| Crystal | Symmetry | Case | Theory | Remark | Result |
|---|---|---|---|---|---|
| SrPtAgGa2(100) surface | P4/nmm, #129 | slab thickness = 8.8 Å | r2SCAN+SOC | doubtful | density of states within about 0.2 eV of the Fermi level 0.517 states/eV per atom |
| Hf4C2SiGe | P-6m2, #187 | Ge_{C}[0], 32 atoms per supercell, pure elements as reference | DFT (PBEsol) | - | defect formation energy 3.73 eV |
| ZrTi3Pt4Si4 | Pm | neutral Pt vacancy (site 3 of 4), 24-atom cell, from the pure elements | DFT (PBEsol) | - | defect formation energy 3.14 eV |
| V7Mo2(100) surface | C2/m, #12 | slab thickness = 9.0 Å | PET-OMAD-S (machine-learned potential) | - | surface energy 3.00 J/m2 |